DFT results

Ni at the Zr position (Ni(Zr)) in monoclinic zirconium oxide in #14 (charge +2, spin 1, about C1 symmetry, nucleus: Ni with 6 O at 1.84 to 2.00 Å, part of the defect, 1.92 Å from the atom with the most spin) was studied in PBEsol on HSE06 geometries (remark: not checked against measurements; a lower, rearranged state exists), where its nuclear quadrupole coupling constant e²qQ/h of ⁶¹Ni equals 5.13 MHz.